Calculated properties

- trigonal Cd2 Mg1 O3 [No. 164]: r2SCAN shifted to the HSE06 gap refractive index at long wavelengths 2.09, electronic permittivity 4.37, refractive index at 589 nm 2.18, birefringence at long wavelengths 0.056, birefringence at 589 nm 0.061, onset of direct absorption at 1 per μm 2.98 eV
- triclinic C₇H₁₃ClN₂O [No. 2]: r2SCAN+rVV10 shifted to the HSE06 gap refractive index at long wavelengths 1.70, electronic permittivity 2.89, refractive index at 589 nm 1.74, birefringence at long wavelengths 0.326, birefringence at 589 nm 0.393, Abbe number 22
- monoclinic S8 V5 [No. 12]: r2SCAN shifted to the HSE06 gap refractive index at long wavelengths 3.76, electronic permittivity 14.1, refractive index at 589 nm 3.65, birefringence at long wavelengths 0.646, birefringence at 589 nm 0.903, onset of direct absorption at 1 per μm 1.14 eV
- triclinic C₁₆H₂₄N₆O₆S₂ [No. 2]: r2SCAN+rVV10 shifted to the HSE06 gap refractive index at long wavelengths 1.70, electronic permittivity 2.90, refractive index at 589 nm 1.74, birefringence at long wavelengths 0.266, birefringence at 589 nm 0.299, Abbe number 30
- Li3Tl3MnCl8 [R-3m]: r2SCAN+U+rVV10 shifted to the HSE06 gap refractive index at long wavelengths 1.94, electronic permittivity 3.75, refractive index at 589 nm 1.99, birefringence at long wavelengths 0.083, birefringence at 589 nm 0.091, Abbe number 22
- monoclinic Bi1 O5 V1 Zn1 [No. 14]: r2SCAN shifted to the HSE06 gap refractive index at long wavelengths 2.15, electronic permittivity 4.62, refractive index at 589 nm 2.22, birefringence at long wavelengths 0.071, birefringence at 589 nm 0.085, Abbe number 21
- orthorhombic Ba1 Ca1 Mn1 S3 [No. 62]: r2SCAN shifted to the HSE06 gap refractive index at long wavelengths 2.26, electronic permittivity 5.09, refractive index at 589 nm 2.37, birefringence at long wavelengths 0.010, birefringence at 589 nm 0.020, onset of direct absorption at 1 per μm 3.19 eV
- triclinic C₂₀H₁₄S₂ [No. 2]: r2SCAN+rVV10 shifted to the HSE06 gap refractive index at long wavelengths 1.91, electronic permittivity 3.64, refractive index at 589 nm 1.99, birefringence at long wavelengths 0.246, birefringence at 589 nm 0.320, Abbe number 13
- triclinic C₁₂H₂₄N₁₀O₈Zn [No. 2]: r2SCAN+rVV10 shifted to the HSE06 gap refractive index at long wavelengths 1.71, electronic permittivity 2.92, refractive index at 589 nm 1.75, birefringence at long wavelengths 0.380, birefringence at 589 nm 0.437, Abbe number 22
- orthorhombic Be1 Se2 Zn1 [No. 31]: r2SCAN shifted to the HSE06 gap refractive index at long wavelengths 2.42, electronic permittivity 5.84, refractive index at 589 nm 2.53, birefringence at long wavelengths 0.035, birefringence at 589 nm 0.042, Abbe number 18
- monoclinic Cu2 O6 Te1 Zn1 [No. 15]: r2SCAN shifted to the HSE06 gap refractive index at long wavelengths 2.05, electronic permittivity 4.19, refractive index at 589 nm 2.16, birefringence at long wavelengths 0.179, birefringence at 589 nm 0.262, Abbe number 9.7
- Rb2Ag2ZrS4 [C222]: r2SCAN+rVV10 shifted to the HSE06 gap refractive index at long wavelengths 2.19, electronic permittivity 4.78, refractive index at 589 nm 2.30, birefringence at long wavelengths 0.061, birefringence at 589 nm 0.068, Abbe number 14
- Tl2Cu2S3 [Pnma]: r2SCAN shifted to the HSE06 gap refractive index at long wavelengths 3.42, electronic permittivity 11.7, refractive index at 589 nm 3.48, birefringence at long wavelengths 0.420, birefringence at 589 nm 1.127, onset of direct absorption at 1 per μm 0.90 eV
- rhombohedral Li2 O6 Pa1 U1 [No. 148]: r2SCAN shifted to the HSE06 gap refractive index at long wavelengths 1.98, electronic permittivity 3.90, refractive index at 589 nm 2.01, birefringence at long wavelengths 0.031, birefringence at 589 nm 0.033, Abbe number 39
- monoclinic In1 Ni1 O6 Sr3 [No. 15]: r2SCAN+U shifted to the HSE06 gap refractive index at long wavelengths 2.03, electronic permittivity 4.12, refractive index at 589 nm 2.13, birefringence at long wavelengths 0.182, birefringence at 589 nm 0.255, onset of direct absorption at 1 per μm 2.47 eV
- monoclinic Br6 Ca1 Os1 [No. 12]: r2SCAN+rVV10 shifted to the HSE06 gap refractive index at long wavelengths 2.04, electronic permittivity 4.16, refractive index at 589 nm 2.24, birefringence at long wavelengths 0.051, birefringence at 589 nm 0.136, onset of direct absorption at 1 per μm 2.04 eV
- CsLuMnSe3 [Cmcm]: r2SCAN+rVV10 shifted to the HSE06 gap refractive index at long wavelengths 2.28, electronic permittivity 5.21, refractive index at 589 nm 2.42, birefringence at long wavelengths 0.173, birefringence at 589 nm 0.246, Abbe number 12
- rhombohedral Br8 K3 Ni1 Rb3 [No. 166]: r2SCAN+U+rVV10 shifted to the HSE06 gap refractive index at long wavelengths 1.62, electronic permittivity 2.63, refractive index at 589 nm 1.65, birefringence at long wavelengths 0.004, birefringence at 589 nm 0.004, Abbe number 32
- CdAl4As4Se [R3m]: r2SCAN shifted to the HSE06 gap refractive index at long wavelengths 2.78, electronic permittivity 7.74, refractive index at 589 nm 3.05, birefringence at long wavelengths 0.048, birefringence at 589 nm 0.068, onset of direct absorption at 1 per μm 2.48 eV
- monoclinic Ag1 O8 S2 V1 [No. 12]: r2SCAN+U shifted to the HSE06 gap refractive index at long wavelengths 1.74, electronic permittivity 3.01, refractive index at 589 nm 1.77, birefringence at long wavelengths 0.057, birefringence at 589 nm 0.070, Abbe number 31
- trigonal Cs1 Fe1 O8 Se2 [No. 164]: r2SCAN+U shifted to the HSE06 gap refractive index at long wavelengths 1.71, electronic permittivity 2.93, refractive index at 589 nm 1.75, birefringence at long wavelengths 0.008, birefringence at 589 nm 0.013, Abbe number 21
- cubic Ge3 O8 Zn2 [No. 212]: r2SCAN shifted to the HSE06 gap refractive index at long wavelengths 1.85, electronic permittivity 3.42, refractive index at 589 nm 1.87, Abbe number 47, onset of direct absorption at 1 per μm 4.81 eV, calculated onset above band gap 0.22 eV
- rock-salt SrO [No. 225]: r2SCAN shifted to the HSE06 gap refractive index at long wavelengths 1.82, electronic permittivity 3.33, refractive index at 589 nm 1.86, Abbe number 37, onset of direct absorption at 1 per μm 4.89 eV, calculated onset above band gap 0.10 eV; vs experiment: refractive index 1.87 (average index), electronic permittivity 3.31 (square of refractive index, labelled sodium D line)
- monoclinic Br6 K1 Rb5 [No. 12]: r2SCAN+rVV10 shifted to the HSE06 gap refractive index at long wavelengths 1.60, electronic permittivity 2.57, refractive index at 589 nm 1.62, birefringence at long wavelengths 0.000, birefringence at 589 nm 0.000, Abbe number 39
- Ag2Mn3Cl8 [R-3m]: r2SCAN+U shifted to the HSE06 gap refractive index at long wavelengths 1.83, electronic permittivity 3.37, refractive index at 589 nm 1.87, birefringence at long wavelengths 0.010, birefringence at 589 nm 0.012, Abbe number 36
- orthorhombic N2 Nb1 O1 Y1 [No. 26]: r2SCAN shifted to the HSE06 gap refractive index at long wavelengths 2.61, electronic permittivity 6.82, refractive index at 589 nm 2.76, birefringence at long wavelengths 0.150, birefringence at 589 nm 0.183, Abbe number 14
- Rb2P3 [Fddd]: r2SCAN+rVV10 shifted to the HSE06 gap refractive index at long wavelengths 2.43, electronic permittivity 5.91, refractive index at 589 nm 3.63, birefringence at long wavelengths 0.642, birefringence at 589 nm 2.238, onset of direct absorption at 1 per μm 1.98 eV
- monoclinic Na3 Tb2 Te6 Y1 [No. 12]: r2SCAN+rVV10 shifted to the HSE06 gap refractive index at long wavelengths 2.61, electronic permittivity 6.83, refractive index at 589 nm 2.94, birefringence at long wavelengths 0.169, birefringence at 589 nm 0.305, onset of direct absorption at 1 per μm 2.86 eV
- monoclinic Ba2 O10 P2 U1 [No. 12]: r2SCAN shifted to the HSE06 gap refractive index at long wavelengths 1.72, electronic permittivity 2.96, refractive index at 589 nm 1.74, birefringence at long wavelengths 0.084, birefringence at 589 nm 0.079, Abbe number 44
- triclinic Fe4 O9 Ti2 [No. 2]: r2SCAN+U shifted to the HSE06 gap refractive index at long wavelengths 2.45, electronic permittivity 5.98, refractive index at 589 nm 2.24, birefringence at long wavelengths 0.251, birefringence at 589 nm 0.494, onset of direct absorption at 1 per μm 1.52 eV
- triclinic Ba8 Ca3 O24 Sr1 W4 [No. 2]: r2SCAN shifted to the HSE06 gap refractive index at long wavelengths 2.04, electronic permittivity 4.18, refractive index at 589 nm 2.10, birefringence at long wavelengths 0.010, birefringence at 589 nm 0.011, Abbe number 28
- trigonal Ag1 Cl6 Na1 Sn1 [No. 163]: r2SCAN+rVV10 shifted to the HSE06 gap refractive index at long wavelengths 1.89, electronic permittivity 3.57, refractive index at 589 nm 1.96, birefringence at long wavelengths 0.006, birefringence at 589 nm 0.014, Abbe number 15